Ca4IrO6 (No. 167), Ag_Ir defect, 1 in 4 by PBEsol (remark: doubtful: the cell isn't fully relaxed) -> substitution energy 2.9 eV